DFT results

r2SCAN+rVV10 gives the etch step (*O)3Si(CH3) + O(g) → (*O)3Si(CH2•) + OH(g) (O• taking H) on α-cristobalite SiO2(101) with 4.9 single silanols per nm² (1.63 nm² cell) a Bader atomic charge of the reacting carbon atom in the transition-state structure of -0.81 e, a Bader atomic charge of the reacting hydrogen atom in the transition-state structure of 0.17 e and a Bader atomic charge of the reacting oxygen atom in the transition-state structure of -0.24 e.